When IrWO5 (Amm2) is calculated with PET-OMat-S (machine-learned potential), the shear modulus (Hill average) is 85.81 GPa and the Young's modulus (Hill average) is 224.2 GPa.